DFT results

| Crystal | Space group | Functional | Refractive index at 589 nm (across c) | Refractive index at 589 nm (along c) |
|---|---|---|---|---|
| NiP2O7 | R-3 | r²SCAN+U shifted to the HSE06 gap | 2.54 | 2.42 |